{"compound": "reaction Mo(N(CH3)2)4(g) + 4 N2H4(g) → Mo(s) + 8 HCN(g) + 16 H2(g) + 2 N2(g)", "method": "ωB97M(2) with measured sublimation enthalpies", "remark": "the same calculation in ωB97M-V missed its lab check", "Δ_rH(298 K) [eV]": 6.39}
{"compound": "wurtzite GaN", "system": "Al(Ga)–Mn(Ga) complex, charge +1, spin 3/2, about C1 symmetry, nucleus: Ga with 4 N at 1.93 to 2.00 Å, 3.19 Å from the atom with the most spin", "method": "r2SCAN on HSE06 geometries", "C_Q(⁶⁹Ga) [MHz]": 15.8, "net spin within the atom's Voronoi cell [electrons]": 0.011}
{"compound": "ordered Mg0.5Zn0.5Se", "space_group": "P-4m2", "system": "Ir(Mg), ordered alloy, elemental reference states for all atomic chemical potentials", "method": "rev-vdW-DF2 with HSE06 band edges", "remark": "not checked against measurements", "ΔH_f (E_F = E_VBM + E_g/2) [eV]": 4.99, "preferred defect charge q with the electron chemical potential at mid-gap [e]": 0.00}
{"compound": "non-crystalline In–Ga–Zn oxide with [In]:[Ga]:[Zn] = 5:1:3", "system": "O atom (bonded to 2 In, 1 Ga and 1 Zn; 3.68 Å from the defect) at interstitial H (charge +1; as a hydroxyl; nearest metals Zn at 2.4 Å, Ga at 2.4 Å, In at 2.4 Å, In at 2.5 Å and Zn at 2.6 Å)", "method": "r²SCAN", "remark": "such values missed their lab check; a learned potential made the glass", "C_Q(¹⁷O) [MHz]": 2.25, "asymmetry η_Q of the quadrupole coupling tensor": 0.42}
{"compound": "non-crystalline In–Ga–Zn oxide with [In]:[Ga]:[Zn] = 2:1:3", "system": "O atom (bonded to 1 In, 1 Ga and 1 Zn; 3.48 Å from the defect) at interstitial H (charge -1; as a hydroxyl; nearest metals Zn at 2.4 Å, Zn at 2.5 Å, Ga at 2.5 Å, In at 2.8 Å and Ga at 3.0 Å)", "method": "LAK on r2SCAN geometries", "remark": "such values missed their lab check; a learned potential made the glass; metals trap two of the electrons, and in HSE06 such forms are almost never as stable as charge +1; includes a lasting rearrangement of the glass", "C_Q(¹⁷O) [MHz]": 4.15}
{"compound": "polar Pca2_1 Hf0.5Zr0.5O2(001) slab between two RuAl(110) electrodes held at the same potential", "system": "8 cation planes thick, ordered alloy, CsCl-type RuAl strained to fit the film, abrupt single-domain model, polarization counted from cubic fluorite, with 1/2 O removed for each outermost cation at its top interface", "method": "PBEsol on r2SCAN+rVV10 geometries", "remark": "not checked against measurements", "polarisation-induced change in mean electron barrier Δφ_n (both interfaces, up state minus down state) [eV]": 0.05, "energy difference between polarization states (up minus down) [J m-2]": 0.11}
{"compound": "Se-doped AlSb (F-43m, 2.7×10²⁰ cm⁻³, 1.56% of Sb sites substituted)", "system": "regular array of uncharged dopant atoms, r2SCAN+rVV10-optimized cell of the undoped host, spin-orbit effects omitted", "method": "TASK on r2SCAN geometries", "remark": "not checked against measurements; its carriers are neither clearly free nor bound", "undoped-host L-valley offset E_L − E_c [eV]": 0.373, "height of the zone-center valley above the bottom of the conduction band in the pure host [eV]": 0.956}
{"compound": "non-crystalline In–Ga–Zn oxide with [In]:[Ga]:[Zn] = 2:1:2", "system": "O atom (bonded to 1 In, 1 Ga and 2 Zn; 3.38 Å from the defect) at an O vacancy (charge +2; the missing O was bonded to 2 In and 1 Ga; nearest metals Ga at 2.0 Å, In at 2.4 Å, In at 2.4 Å, Zn at 3.1 Å and Ga at 3.3 Å)", "method": "LAK on r2SCAN geometries", "remark": "such values missed their lab check; a learned potential made the glass", "C_Q(¹⁷O) [MHz]": 2.82}
{"compound": "FeCl2 in its bulk form", "space_group": "C2/m", "system": "etch reaction FeCl2(s) + 2 CH4(g) → Fe(CH3)2(g) + 2 HCl(g)", "method": "r2SCAN+rVV10", "overall reaction energy per removed atom [eV]": 6.42}
{"compound": "RuO(chd) adsorbed on Ru(10-15) precovered with 11.8 O per nm²", "system": "1.35 nm² cell, chd: 1,3-cyclohexadiene", "method": "optB88-vdW//rev-vdW-DF2", "remark": "the same calculation in rev-vdW-DF2 missed its lab check on clean surfaces; the layer rearranges into a higher form than its reference, and a lower one may exist; an adsorbed state may be short-lived; the search may have missed a lower arrangement of the layer", "formation energy relative to Ru(s), CH4(g), H2O(g) and H2(g) [eV]": 6.67}
{"compound": "4H-SiC", "space_group": "P63mc", "system": "Ti on Si's site next to interstitial N, 4H polytype, charge +2, spin 1/2, on the quasi-cubic site of Si, about Cs symmetry, nucleus: C with 1 N at 1.26 Å, 2 Si at 1.90 Å and 1 Ti at 2.79 Å, 1.26 Å from the atom with the most spin", "method": "r2SCAN on HSE06 geometries", "net spin within the atom's Voronoi cell [electrons]": 0.105}
{"compound": "hydroxylated monoclinic ZrO2(-111) surface (4.5 bridging OH/nm²)", "system": "surface Zr atom (bonded to 7 O, and to O of the adsorbate; 1.7 Å below the adsorbate-free surface's top heavy atom) beside adsorbed atomic O, at a coverage of 0.75/nm²", "method": "r2SCAN on r2SCAN+rVV10 geometries", "remark": "a bond of the surface opens", "ground-state q_Bader(Zr) [e]": 2.63, "Bader charge on Zr in the core-hole state, including the charge of the hole [e]": 2.67}
{"compound": "gas-phase ligand exchange Rh(MeCp)(chd) + Al(CH3)3 → Rh(CH3)(chd) + Al(MeCp)(CH3)2", "system": "chd: 1,3-cyclohexadiene", "method": "PW6B95-D3(BJ)//ωB97X-D3(BJ)", "remark": "not checked against measurements", "singlet TS enthalpy at 298 K with respect to the isolated reactants (step 1 of 2) [kJ mol⁻¹]": 49.1}
{"compound": "cubic GaP", "system": "Mg(Ga)–Si(Ga) complex, charge 0, Cs symmetry, local vibrational mode: the 2nd highest of 4 found about its light atoms", "method": "r²SCAN", "mode kinetic energy fraction on the defect Si": 0.54, "fractional contribution to the mode kinetic energy from a P neighbour 2.28 Å away from the Si of the defect": 0.25, "greater of the fractional contributions to the mode kinetic energy from the 2 P neighbours 2.30 Å away from the Si of the defect": 0.08, "lesser of the fractional contributions to the mode kinetic energy from the 2 P neighbours 2.30 Å away from the Si of the defect": 0.07, "fractional contribution to the mode kinetic energy from a P neighbour 2.24 Å away from the Si of the defect": 0.02, "displacement angle θ relative to ⟨100⟩ (defect Si) [°]": 24}
{"compound": "amorphous In-Ga mixed oxide with a molar In-to-Ga ratio of 1:2", "system": "O atom (bonded to 2 In and 1 Ga; 3.72 Å from the defect) at an O vacancy (charge 0; the missing O was bonded to 1 In and 2 Ga; nearest metals In at 1.7 Å, Ga at 1.8 Å, Ga at 2.8 Å, Ga at 3.1 Å and In at 3.3 Å)", "method": "HSE06 on r2SCAN geometries", "remark": "such values missed their lab check; a learned potential made the glass; includes a lasting rearrangement of the glass", "C_Q(¹⁷O) [MHz]": 6.14}
{"compound": "Si2H6* → 2 SiH3* on Si-terminated Mo3Si(110) with 3.7 N(CH3)2/nm² preadsorbed", "system": "1.35 nm² of surface per periodic cell", "method": "optB88-vdW//rev-vdW-DF2", "remark": "the same calculation in rev-vdW-DF2 missed its lab check on clean surfaces' barriers; the layer rearranges into a higher form than its reference, and a lower one may exist; an adsorbate has partly split; an adsorbed state may be short-lived; the search may have missed a lower arrangement of the layer", "E_a from the adsorbed reactant [eV]": 0.23}
{"compound": "amorphous In-Zn mixed oxide with a molar In-to-Zn ratio of 2:1", "system": "In atom (bonded to 5 O at 2.05 to 2.28 Å), defect-free quenched configuration #3", "method": "LAK on r2SCAN geometries", "remark": "such values missed their lab check, which had only other elements; a learned potential made the glass", "¹¹⁵In quadrupole coupling C_Q (eQV_zz/h) [MHz]": -182}
{"compound": "zinc-blende SeZn", "space_group": "F-43m", "system": "Sb(Zn), charge state +1, free-carrier scattering neglected, defect concentration 1 × 10²⁰ cm⁻³", "method": "r2SCAN + T-matrix and Boltzmann transport", "remark": "this method missed its lab check on dopants that give free carriers; the defect's scattering is probably a little low", "κ_L (300 K, defect IFC perturbation only) [W/(m·K)]": 9.70}
{"compound": "α-quartz O2Si", "space_group": "P3_221", "system": "N(O)–Li(i) complex, charge -1, spin 1/2, about C1 symmetry, nucleus: O with 2 Si at 1.61 to 1.63 Å, 3.29 Å from the atom with the most spin", "method": "HSE06", "remark": "this charge is never the stable one", "¹⁷O A-tensor eigenvalue of smallest magnitude [MHz]": -14.5, "¹⁷O A-tensor eigenvalue of intermediate magnitude [MHz]": -14.6, "principal component of A(¹⁷O) with the largest absolute value [MHz]": -21.3, "core-polarization contribution to the ¹⁷O isotropic hyperfine coupling constant [MHz]": 1.28}
{"compound": "the reaction Si2H6* → 2 SiH3* on Si-terminated C54-TiSi2(111) precovered with 1.7 C6H6 per nm²", "system": "1.82 nm² cell", "method": "harmonic transition-state theory on optB88-vdW//rev-vdW-DF2", "remark": "the same calculation in rev-vdW-DF2 missed its lab check on clean surfaces' barriers; an adsorbed state may be short-lived; it may split as it lands; the saddle is mainly another motion than the bond's breaking; further bonds break past the saddle", "lg(k_fwd/s⁻¹) at 200 °C": 9.2, "lg(k_fwd/s⁻¹) at 300 °C": 9.7, "lg(k_fwd/s⁻¹) at 400 °C": 10.0}
{"compound": "product complex of the gas-phase protolysis Co(Me-amd)2 + HCl → Co(Me-amd)Cl + HMe-amd", "system": "quartet; HMe-amd: N,N'-dimethylacetamidine, Me-amd: N,N'-dimethylacetamidinate", "method": "ωB97M-V//ωB97X-D3(BJ)", "remark": "not checked against measurements", "ΔH(298 K) relative to separated reactants [kJ mol⁻¹]": -159.7}
{"compound": "amorphous In-Zn mixed oxide with a molar In-to-Zn ratio of 1:5", "system": "O atom (bonded to 4 Zn; 2.96 Å from the defect) at an O vacancy holding two H (charge 0; as two H on metals; the missing O was bonded to 2 In and 2 Zn; nearest metals Zn at 1.9 Å, In at 2.2 Å, In at 2.5 Å, Zn at 2.7 Å and Zn at 3.6 Å)", "method": "HSE06 on r2SCAN geometries", "remark": "such values missed their lab check; a learned potential made the glass; the sign means little, as η is near 1", "C_Q(¹⁷O) [MHz]": 1.16}
{"compound": "periclase (MgO)", "system": "Mn(Mg), charge +1, spin 2, about D4h symmetry, nucleus: Mn with 6 O at 1.98 to 2.17 Å, part of the defect and with the most spin", "method": "DD-PBE0 on HSE06 geometries", "remark": "transition-metal guests' couplings missed their lab check; the orbital term is left out, and may be large", "A_iso(⁵⁵Mn) [MHz]": -133, "axial hyperfine constant b(⁵⁵Mn) (A∥ = A_iso + 2b) [MHz]": 32.4}
{"compound": "MgZnO2 (Pmc21) with Nb on 6.25% of the Mg sites (1.3×10²¹ cm⁻³)", "system": "ordered alloy, periodic array of neutral dopants, at the undoped r2SCAN lattice", "method": "r²SCAN", "remark": "not checked against measurements", "(E_F − E_CBM)_SOC − (E_F − E_CBM)_noSOC for the rigid-band pristine host with the same number of electrons [eV]": 0.000}
{"compound": "the aqueous conversion of [Y(C3H2O4)2(H2O)5]⁻ (square antiprismatic, singlet, ligand bound by 3 carboxyl O) to [Y(C3H2O4)2(H2O)4]⁻ (dodecahedral, singlet, ligand bound by 4 carboxyl O)", "system": "balanced by liquid water; ligand, in any protonation state: malonate", "method": "ωB97M-V/SMD//B3LYP-D4 with 12 explicit outer waters and a learned potential's vibrations", "remark": "not checked against measurements; unsure by about 10 kJ/mol", "standard ΔG at 25 °C [kJ mol⁻¹]": 4.0}
{"compound": "amorphous In-Zn mixed oxide with a molar In-to-Zn ratio of 5:1", "system": "O atom (neighbours In at 2.09 Å (which has 4 O), In at 2.13 Å (4 O), In at 2.26 Å (6 O), In at 2.34 Å (6 O); 2.61 Å from the defect) at an O vacancy (charge +2; the missing O was bonded to 3 In and 1 Zn; nearest metals Zn at 2.5 Å, In at 2.6 Å, In at 2.7 Å, In at 2.7 Å and In at 3.0 Å)", "method": "r2SCAN with a full core hole", "remark": "such values missed their lab check; a learned potential made the glass", "defect-induced shift of the same atom's O K-edge onset [eV]": -0.39, "O K-edge absorption centroid shift relative to the same atom without the defect [eV]": -0.16}
{"compound": "a free-standing (011) film of 8 cation layers cut from polar orthorhombic (Pca21) Hf0.5Zr0.5O2", "system": "polar axis c, Hf and Zr in alternate planes, at +1.5% biaxial strain, with 1 × (OH⁻ added on the positive face and H⁺ added on the negative face) per 39 Å² cell", "method": "HSE06 on r2SCAN+rVV10 geometries", "remark": "not checked against measurements; the bare film is only metastable", "H2O uptake energy of the bare film, normalised to the number of charge pairs placed on its faces (negative if favourable) [eV]": -2.926}
{"compound": "the aqueous cleavage of the Si-O bond of SiH(SiH3)2-OH (a cluster model of silicon) by acid hydrolysis with H3O⁺", "system": "3 further explicit waters, etchant at 1 mol/L, associative path", "method": "LC-ωPBE-D3(BJ)/SMD//B3LYP-D4", "remark": "this method missed its lab check; probably too high, as the hydronium must stay beside the bond", "overall free-energy barrier ΔG‡ (25 °C, largest climb from the reactants or any earlier minimum) [kJ mol⁻¹]": 54.6, "log10 of the pseudo-first-order Eyring rate constant per bond in s⁻¹ at 25 °C and 1 mol/L etchant": 3.2}
{"compound": "substrate-free (01-11) slab of 6 cation planes cut from hexagonal La2O3 (space group P-3m1)", "system": "2×1 slab supercell, top and bottom each binding 3 NH3 per 55 Å² cell, (hkl) in the 3.9 × 3.9 × 6.1 Å setting", "method": "r2SCAN+rVV10", "remark": "not checked against measurements", "average Bader charge of surface O_3c [e]": -1.35, "mean d(M–O_4c) at the surface [angstrom]": 2.45, "average Bader charge of surface O_4c [e]": -1.37, "mean d(M–O_5c) at the surface [angstrom]": 2.63, "average Bader charge of surface O_5c [e]": -1.40, "average M–OH bond length for surface OH coordinated to 3 cations [angstrom]": 2.60}
{"compound": "reaction cyclo[C(CH2CH3)CH2CH2CHCH]* → EtCpH* + H* on Rh(100)", "system": "EtCpH: 1-ethylcyclopentadiene", "method": "harmonic transition-state theory on RPBE//rev-vdW-DF2", "lg(k_fwd/s⁻¹) at 200 °C": 10.5, "lg(k_fwd/s⁻¹) at 300 °C": 10.8, "lg(k_fwd/s⁻¹) at 400 °C": 11.1, "log10 of the reverse rate constant in s⁻¹ at 300 °C, per site at unit coverages": 7.5}
{"compound": "P on Si's site with added H near the interface of pseudomorphic Si0.5Ge0.5 on Si(001)", "system": "z = 3.4 Å into Si, with z = 0 at interface 1", "method": "HSE06", "remark": "one site in one model; the passivant doesn't stay bonded at the defect", "net spin moment, q = +2 [μ_B]": 0.00}
{"compound": "rearranged form of bare monoclinic HfO2(001), then modified (O replaced by 2 Cl: 2.8 per nm²)", "system": "recoil ejection of Cl from the surface, kick along the outward normal to the Cl atom, which has 3 Cl-Hf bonds to the surface and lies 2.26 Å below the highest atom, 1.06 nm² cell at 0 K, one trajectory after a recoil of 7.568 eV", "method": "r2SCAN molecular dynamics", "peak magnitude of the restoring force acting on the Cl recoil [eV/Å]": 2.33, "upward shift of the chlorine atom where the force is largest [angstrom]": 1.43, "θ_exit (from the surface normal, as the Cl comes clear) [°]": 12, "lateral kinetic energy of the Cl atom as it clears the surface [eV]": 0.07, "substrate kinetic energy as the chlorine atom escapes from the surface [eV]": 0.57, "maximum atomic displacement in the slab as the Cl atom clears the surface [angstrom]": 1.05}